Calculated properties

crystal & symmetry & system & method & first inflection of the B K edge with a whole hole [eV] & first peak of the B K edge with a whole hole [eV] & cross-section at the first peak of the B K edge with a whole hole [Mb] & tallest peak of the B K edge with a whole hole [eV] \\
\hline
cristobalite-type BPO4 & I-4 & element: B, hole: whole & r2SCAN, with a whole hole & 197.5 & 197.8 & 25.793 & 197.8 \\